{"formula": "fluorinated α-Al2O3(0001) with 5.1 singly coordinated and 5.1 bridging F per nm²", "case": "recoil ejection of AlF from the surface, outward-normal kick to the whole AlF group incl. shared ligands, 5 Al-O and 2 F-Al bonds to the surface, Al 3.24 Å below the highest atom, 1.37 nm² cell, 0 K, one trajectory, 33.07 eV recoil, departing fragment = kicked atoms plus ligands that stayed on them, minus any that broke away", "xc": "r²SCAN molecular dynamics", "maximum decelerating force on the outgoing fragment [eV/Å]": 7.61, "fragment rise at F_max [Å]": 0.62}
{"formula": "Al2O3/Si(001) interface", "case": "Si atom (bonded to 1 P at 2.29 Å and 3 Si at 2.36 to 2.44 Å; bonded to the added P; 1.7 Å into the Si from the interface) at a Si dangling bond (backed by three Si) with P in place of the Si (charge 0; 0.7 Å into the Si from the interface) in a stack", "xc": "HSE06 ΔSCF", "remark": "atoms' shifts narrowly missed their lab check; one small model of the interface; the frozen core made Si's shifts 12% too large in test molecules", "Si 2p CLS vs. the average BE inside defect-free Si [eV]": 0.50}
{"formula": "Si3N4 (amorphous, surface NH2: 4.3 nm⁻², surface NH: 4.3 nm⁻²)", "case": "band of the wag of NH2 bonded to Si (mixed with the rock of CH3 bonded to Si; the lower in wavenumber of 2 such; one mode per cell) at the reacting site after the step N-H* + SiMe3(NMe2) → N-SiMe3* + HNMe2, cell area 1.2 nm²", "xc": "r²SCAN+rVV10", "remark": "one small patch, and a learned potential made the glass; the product may have lower forms; less sure, as it couples to atoms that were held", "contribution of the assigned motion to the band [%]": 54}
{"formula": "reaction Rh(hfac)(CO)2* + O* → Rh(CO)2* + CF3C(O)2CHC(CF3)O* on Rh(111) precovered with 7.6 O per nm²", "case": "1.57 nm² cell, hfac: hexafluoroacetylacetonate", "xc": "r²SCAN+rVV10//rev-vdW-DF2", "remark": "the same calculation in rev-vdW-DF2 missed its lab check on clean surfaces' barriers; the layer rearranges into a higher form than its reference, and a lower one may exist; the layer has a lower arrangement that the search missed; the search may have missed a lower arrangement of the layer; the barrier may be too low, as DFT didn't follow the whole path; DFT didn't follow the whole path; the slab's lower magnetic state isn't used", "ΔE‡ from the separately adsorbed reactants [eV]": 1.45}
{"formula": "monoclinic HfO2", "sg": "P2_1/c", "case": "As_O, O site with CN = 3, charge q = +5, As off-site after optimization, akin to a close interstitial–vacancy pair, carrier scattering excluded, defect conc. 1E20/cm³, directional avg.", "xc": "r²SCAN + T-matrix and Boltzmann transport", "remark": "this method missed its lab check on dopants that give free carriers; the defect's scattering is probably a little low; the host's anharmonic force constants fit less well than usual", "lattice thermal conductivity at 300 K with defect scattering from force-constant changes only [W/mK]": 8.52}
{"formula": "HBr/SnO2(110) (rutile, 4.7 molecules nm⁻² adsorbed on the clean surface)", "case": "reaction HBr(g) → HBr(surface, split or whole), 1.29 nm² surface cell", "xc": "rev-vdW-DF2//r²SCAN+rVV10", "remark": "not checked against measurements; sensitive to the slab's thickness", "mean energy change of the reaction on going from zero to this coverage [eV]": -1.88, "interval-averaged reaction energy (coverage from 3.1/nm² to the current coverage) [eV]": -1.39}
{"formula": "amorphous In-Ga-Zn oxide (In:Ga:Zn = 2:2:1)", "case": "O atom (neighbours Ga at 1.84 Å (which has 4 O), Ga at 1.88 Å (4 O), In at 2.14 Å (6 O)), defect-free, quenched sample 8, 1 eV broadening, energy scale calibrated to ZnO's measured peak", "xc": "r²SCAN with a full core hole", "remark": "such values missed their lab check; a learned potential made the glass", "O K-edge absorption onset at a cross section of 0.25 Mb [eV]": 532.34, "spectral centroid Ec of the oxygen K-edge absorption in the range 528 to 548 eV [eV]": 538.50, "photon energy at the only peak of the oxygen K-edge X-ray absorption spectrum [eV]": 535.1}
{"formula": "W", "sg": "Pm-3n", "case": "Si_i diffusion", "xc": "r2SCAN", "Bader charge on Si at the saddle point [e]": 0.09, "local magnetic moment on Si in the transition state [μB]": 0, "saddle-point relaxation volume [Å3]": 18.0, "closest Si-W contact in the saddle-point configuration [Å]": 2.19}
{"formula": "sinoite (Si2N2O)", "case": "(Al_Si + Al_Si) complex, charge +1, spin 3/2, about C1 symmetry, nucleus: Si with 1 O at 1.61 Å and 3 N at 1.70 to 1.77 Å, 3.51 Å from the atom with the most spin", "xc": "PBEsol on HSE06 geometries", "remark": "not a gapped ground state in this method; the isotropic part lacks core polarization", "²⁹Si isotropic hf coupling (Axx + Ayy + Azz)/3 [MHz]": 5.54, "anisotropic part b of the silicon-29 hyperfine interaction (where A∥ = a + 2b) [MHz]": -0.10}
{"formula": "c-In2O3", "case": "(Mo_In + O_i) complex, charge 0, spin 1/2, on the In site with 6 O at a mean 2.19 Å, about C1 symmetry, nucleus: Mo with 7 O at 1.80 to 2.38 Å, part of the defect and with the most spin", "xc": "HSE06", "remark": "transition-metal guests' couplings missed their lab check; the orbital term is left out, and may be large", "A_iso(⁹⁵Mo) [MHz]": 93.7, "anisotropic ⁹⁵Mo hyperfine constant b (A∥ = a + 2b) [MHz]": 35.0}
{"formula": "amorphous HfO2 on amorphous In2O3", "case": "O vacancy with 2 N in place of 2 O beside it (charge +6; 0.7 Å into the amorphous In2O3 from the interface; nearest its centre are O at 1.1 Å, Hf at 1.2 Å and N at 2.1 Å) in a stack", "xc": "PBEsol on HSE06 geometries", "remark": "atoms' shifts narrowly missed their lab check; one small model of the interface; includes a wider rearrangement of the stack; an unsure alignment; atoms move off their sites; the defect has rebonded away from its first site", "O 1s ΔBE due to the defect (initial state, single atom, r = 3.7 Å from the defect centre) [eV]": 0.57, "O 1s ΔBE due to the defect (initial state, single atom, r = 3.8 Å from the defect centre) [eV]": 0.77, "O 1s ΔBE due to the defect (initial state, single atom, r = 3.9 Å from the defect centre) [eV]": 0.65, "O 1s ΔBE due to the defect (initial state, single atom, r = 4.0 Å from the defect centre) [eV]": 0.35, "O 1s ΔBE due to the defect (initial state, single atom, r = 4.5 Å from the defect centre) [eV]": 0.38, "O 1s ΔBE due to the defect (initial state, single atom, r = 4.8 Å from the defect centre) [eV]": 0.35}
{"formula": "O vacancy with added H near the interface of amorphous Al2O3 on β-Ga2O3(-201)", "case": "in the amorphous Al2O3, 1.4 Å away from interface 1", "xc": "r2SCAN", "remark": "one site in one model; not checked against measurements", "binding energy (positive if bound) relative to interstitial H 5.3 Å into the amorphous Al2O3 (Fermi level at the CBM of β-Ga2O3) [eV]": 1.30}
{"formula": "clean Ru(0001) surface", "case": "band of the bend of CH bonded to two C and Ru (the 2nd highest in wavenumber of 6 such; one mode per cell) at the reacting site after the step RuCp2 → C10H9Ru* + H* (RuCp2 dissociates at a C-H bond of a ring), cell area 1.0 nm²", "xc": "rev-vdW-DF2", "remark": "not checked against measurements; the product may have lower forms", "integrated IR absorption intensity per cell, polarised along the surface normal [km/mol]": 0.0}
{"formula": "amorphous InGaZnO4 with 6.9 OH per nm²", "case": "band of the bend of OH bonded to Ga and In (mixed with the Si-O stretch of O bonded to Ga and Si; the higher in wavenumber of 2 such; one mode per cell) at the reacting site after the step O-SiH2(NHtBu)* + H2O → O-SiH2(OH)* + tBuNH2 (earlier: SiH2(NHtBu)2 binds at O-H and loses NHtBu as tBuNH2), 1.2 nm² cell", "xc": "PBEsol", "remark": "such values missed their lab check in r2SCAN+rVV10; one small patch, and a learned potential made the glass; the product may have lower forms", "harmonic normal-mode frequency [cm-1]": 955}
{"formula": "wurtzite CdSe (P6₃mc) in which Al replaces 6.25% of the Cd atoms, a dopant density of 1.1×10²¹ cm⁻³", "case": "periodically repeated neutral impurities, r2SCAN+rVV10 lattice of the pure host", "xc": "r2SCAN", "remark": "the same calculation in HSE06 missed its lab check", "change in optical m* on switching on spin-orbit coupling for the pristine host in the rigid-band approximation (RBA) at the same n-type carrier density [%]": 0.0}
{"formula": "amorphous oxide with a metal composition of In:Ga:Zn = 1:2:1", "case": "O atom (bonded to 2 In and 1 Zn; 3.32 Å from the defect) at an O vacancy holding one H (charge +1; as H on metal; the missing O was bonded to 2 In and 1 Ga; nearest metals Ga at 1.9 Å, In at 2.3 Å, In at 2.3 Å, Zn at 3.0 Å and In at 3.7 Å)", "xc": "HSE06 on r²SCAN geometries", "remark": "such values missed their lab check; a learned potential made the glass", "nuclear quadrupole coupling constant C_Q of ¹⁷O [MHz]": -5.08}
{"formula": "bare Cu(110) surface", "case": "ordered monolayer of the carboxylic acid C5H10O2 (R-COOH → RCOO* + ½ H2, R = butyl), Γ = 3.72 molecules nm⁻², 1/cell", "xc": "r²SCAN+rVV10 on rev-vdW-DF2 geometries", "remark": "this kind of calculation missed its lab check; such changes were mostly too negative; a thicker slab binds a little more weakly", "WF shift vs. uncoated substrate [eV]": -0.28}
{"formula": "amorphous indium gallium oxide with an atomic In:Ga ratio of 2:1", "case": "Ga atom (bonded to 4 O at 1.82 to 1.94 Å) (the higher in coupling of 2 such), melt-quench model no. 5, without defects", "xc": "r²SCAN with semicore states", "remark": "such values missed their lab check; a learned potential made the glass", "nuclear quadrupole coupling constant C_Q of ⁷¹Ga [MHz]": 29.0}
{"formula": "amorphous oxide with a metal composition of In:Ga:Zn = 1:3:2", "case": "O atom (bonded to 2 Ga and 1 Zn; 2.91 Å from the defect) at interstitial H (charge -1; as a hydroxyl; nearest metals Zn at 2.6 Å, Zn at 2.7 Å, Ga at 2.7 Å, In at 2.8 Å and Ga at 2.9 Å)", "xc": "r2SCAN", "remark": "not checked against measurements; a learned potential made the glass; metals trap two of the electrons, and in HSE06 such forms are almost never as stable as charge +1; without the cell's charged background, about 0.2 eV higher per unit of positive charge; with the core hole its sign may differ", "initial-state O 1s core-level binding energy shift relative to the O average in the defect-free film [eV]": 0.29, "O 1s binding energy shift without final-state effects, relative to the same atom in the absence of the defect [eV]": 0.05}
{"formula": "AlN", "case": "(Li_Al + S_N) complex, charge +2, spin 3/2, about C3v symmetry, nucleus: Al with 4 N at 1.87 to 1.89 Å, 1.89 Å from the atom with the most spin, mean of 6 alike", "xc": "HSE06", "remark": "the ground state is unsure; the isotropic part lacks core polarization", "smallest-magnitude principal value of the ²⁷Al hyperfine tensor [MHz]": -8.63, "intermediate-magnitude principal value of the ²⁷Al hyperfine tensor [MHz]": -9.46, "²⁷Al principal hyperfine constant Aii (largest in magnitude) [MHz]": -9.56}
{"formula": "Si", "case": "(Pt_Si + Na_i) complex, energetically preferred configuration in each charge state", "xc": "DD-r²SCAN", "remark": "the spin is unsure", "minimum eigenvalue of the elastic dipole tensor P(q = -1), electron chemical potential at the VBM (positive for a defect that expands the host) [eV]": -1.8, "middle of the three eigenvalues of the elastic dipole P, charge state q = -1, Fermi level pinned at the VBM, P > 0 for expansion [eV]": 11.8, "largest principal value of the elastic dipole tensor in charge state -1 with the Fermi level at the VBM (positive for lattice expansion) [eV]": 12.8}
{"formula": "dissociation of CH3CH2CH2CH3* into CH3CH2CH2CH2* and H* on the Si-terminated TiSi(210) surface (lattice parameters b < c < a)", "xc": "RPBE//rev-vdW-DF2", "remark": "not checked against measurements", "ΔE_rxn (species adsorbed separately) [eV]": 0.74}
{"formula": "gaseous V(NtBu)H3", "case": "name: (tert-butylimido)trihydridovanadium", "xc": "r²SCAN-D4//ωB97X-D3(BJ)", "remark": "not checked against measurements; lacks the spin-orbit correction", "ionization energy (adiabatic, cation rearranged) [eV]": 6.77}
{"formula": "SiH3N(CH3)2* → N(CH3)2* + SiH3* on Br-precovered, Si-terminated Mo3Si(110) (7.4 Br/nm²)", "case": "surface cell area 1.35 nm²", "xc": "rev-vdW-DF2", "transition-state N–Si bond length for the bond being broken [Å]": 2.50, "magnitude of the imaginary frequency at the transition state in the rigid-slab approximation [cm-1]": 16, "net Bader charge of the adsorbate at the transition state [e]": -0.67, "zero-point energy correction to the forward activation energy [eV]": 0.04}
{"formula": "Pca2₁ Hf0.5Zr0.5O2 with Al on 6.25% and Ta on 6.25% of the cation sites", "case": "(001) film, εxx = εyy = 0%, single SQS cell (Hf14Zr14Al2Ta2O64), lowest unconstrained switching pathway found, 32 f.u. switched", "xc": "PBEsol", "remark": "not checked against measurements", "ΔEsw (switching barrier) [meV per formula unit]": 33.3}
{"formula": "amorphous SiO2 with 4.1 OH/nm²", "case": "band of the O-H stretch of OH bonded to Hf (one mode per cell) at the reacting site after the step (O)2Hf(NEtMe)2* + H2O → (O)2Hf(NEtMe)(OH)* + HNEtMe (earlier: Hf(NEtMe)4 binds at O-H and loses NEtMe as HNEtMe, then the grafted group loses NEtMe as HNEtMe to another O-H), cell area 1.5 nm²", "xc": "rev-vdW-DF2", "remark": "such values missed their lab check in r2SCAN+rVV10; one small patch, and a learned potential made the glass; the product may have lower forms", "harmonic normal-mode frequency [cm-1]": 3777}
{"formula": "clean Mo(110) surface", "case": "band of the antisymmetric C-H stretch of CH3 bonded to Mo and Si (2 modes per cell) at the reacting site before the step F* + SiMe3* → SiMe3F (earlier: SiMe3F dissociates at its bond to F), cell area 1.1 nm²", "xc": "r²SCAN+rVV10", "remark": "such values missed their lab check in r2SCAN+rVV10", "harmonic band position averaged over modes with intensities as weights [cm-1]": 3102, "band position with Morse anharmonic correction [cm-1]": 2972, "harmonic frequency with H replaced by D [cm-1]": 2299}
{"formula": "MgO", "case": "(Sc_Mg + Ti_Mg) complex, charge 0, spin 3/2, about C2v symmetry, nucleus: O with 4 Mg at 2.01 to 2.14 Å, 1 Sc at 2.12 Å and 1 Ti at 2.17 Å, 2.17 Å from the atom with the most spin, mean of 2 alike", "xc": "HSE06", "p-orbital spin population in the atom's PAW sphere [electrons]": 0.011}
{"formula": "formation of Al(CH3)2* and H* from AlH(CH3)2* on the Al/Ni-terminated NiAl(110) slab with PF3 preadsorbed at a surface density of 3.2 nm⁻²", "case": "surface cell area 0.94 nm²", "xc": "optB88-vdW//rev-vdW-DF2", "remark": "the same calculation in rev-vdW-DF2 missed its lab check on clean surfaces' barriers", "Ea from the adsorbed reactant [eV]": 0.10, "ETS − E(separately adsorbed products) [eV]": 0.18, "saddle-point energy with respect to the gaseous reactant [eV]": -1.52, "ETS(covered) − ETS(clean), both relative to the gas phase [eV]": 0.12}
{"formula": "gas-phase dissociation CuCl(C2Me2) → Cu(C2Me2) + Cl", "case": "C2Me2: 2-butyne", "xc": "CCSD(T)//ωB97X-D3(BJ)", "remark": "not checked against measurements", "bond dissociation energy at 0 K [eV]": 5.16}
{"formula": "amorphous gallium zinc oxide with an atomic Ga:Zn ratio of 2:1", "case": "O atom (bonded to 2 Ga and 2 Zn; 3.72 Å from the defect) at an O vacancy with one H 3.5 Å away (charge -1; as H on metal; the missing O was bonded to 2 Ga and 1 Zn; the metals nearest to the vacant site are Ga at 1.3 Å, Ga at 1.8 Å, Zn at 2.1 Å, Ga at 3.2 Å and Ga at 3.5 Å)", "xc": "LAK on r²SCAN geometries", "remark": "such values missed their lab check; a learned potential made the glass; metals trap two of the electrons", "nuclear quadrupole coupling constant C_Q of ¹⁷O [MHz]": 5.21}
{"formula": "gaseous GaF3(C2H4)", "case": "name: (ethylene)trifluorogallium", "xc": "binary-encounter-Bethe (BEB) theory on Hartree-Fock orbitals with an ωB97M-V threshold", "remark": "this method missed its lab check", "σ_max (total electron-impact ionization) [Å²]": 9.56}